First-principles data

* AlN(10-10), with one OH on each top Al and one H on each top N, after adsorbing 6.5 HCl per nm², cell area 0.93 nm²: r2SCAN+rVV10 (remark: a rebuilt layer, which a real surface needn't reach; the starting surface has a lower form) average Bader charge, before surface modification, on surface Al atoms that receive 1 added Cl 2.52 e, mean QTAIM (Bader) atomic charge of surface Al in the modified surface, 1 added Cl attached 2.51 e, starting mean length of the surviving Al–N back bonds at surface Al to which 1 added Cl will be bonded 1.892 Å, mean d(Al–N) of intact back bonds, post-modification, surface Al with 1 added Cl 1.889 Å
* hydroxylated monoclinic HfO₂(-111) with 2.3 × 10¹⁴ terminal and 2.3 × 10¹⁴ bridging OH cm⁻², after adsorbing 0.8 × 10¹⁴ HCl cm⁻², cell area 1.31 nm²: r2SCAN+rVV10 average Bader charge, before surface modification, on surface Hf atoms that receive 1 added Cl 2.72 e, mean QTAIM (Bader) atomic charge of surface Hf in the modified surface, 1 added Cl attached 2.72 e, starting mean length of the surviving Hf–O back bonds at surface Hf to which 1 added Cl will be bonded 2.113 Å, mean d(Hf–O) of intact back bonds, post-modification, surface Hf with 1 added Cl 2.168 Å
* hydroxylated monoclinic ZrO2(-111), with 4.5 bridging OH per nm², after adsorbing 3.0 HF per nm², 1.33 nm² cell: r2SCAN+rVV10 (remark: a rebuilt layer, which a real surface needn't reach) average Bader charge, before surface modification, on surface Zr atoms that receive 1 added F 2.67 e, mean QTAIM (Bader) atomic charge of surface Zr in the modified surface, 1 added F attached 2.72 e, starting mean length of the surviving Zr–O back bonds at surface Zr to which 1 added F will be bonded 2.150 Å, mean d(Zr–O) of intact back bonds, post-modification, surface Zr with 1 added F 2.180 Å